DFT results

crystal; system; functional; remark; fraction of the CBM state localized on layer 2 from the bottom [%]; fraction of the CBM state localized on layer 3 from the bottom [%]
MoS2/WS2/MoS2 trilayer with AbA CaC AbA stacking; atomic planes listed from the bottom, A/B/C for anions, layers strained to share one in-plane unit cell; HSE06 on r²SCAN+rVV10 geometries; not checked against measurements; 0.00; 50
3-layer stack of GaSe in AbbA CaaC AbbA stacking; registry given bottom first, anions in caps; r²SCAN+rVV10; not checked against measurements; 42; 29
a stack of α-In2Se3-type In2S3 (fourfold side down), α-In2Se3-type In2S3 (fourfold side down) and α-In2Se3-type In2S3 (fourfold side up) (bottom to top) in AbBcA BaAcB AcBbA stacking; sites lettered from the bottom, anions in capitals; r²SCAN+rVV10; "not checked against measurements; rough, as the gap is nearly or fully closed"; 5; 1
a stack of MoSe2, WSe2 and MoSe2 (bottom to top) in AbA CaC AbA stacking; sites lettered from the bottom, anions in capitals, strained to a common lattice; r²SCAN+rVV10; not checked against measurements; 0.00; 50
stack of 3 H-MoTe2 monolayers arranged as AbA BaB AbA; registry given bottom first, anions in caps; rev-vdW-DF2 with spin-orbit coupling; not checked against measurements; 50; 25